First-principles data

We ran r2SCAN meta-GGA on Mn₂LaGe₂N [Cmmm, #65] (biaxial ε_∥ = -1%, (001) plane) and found that its net spin moment is 0.00 μ_B/atom.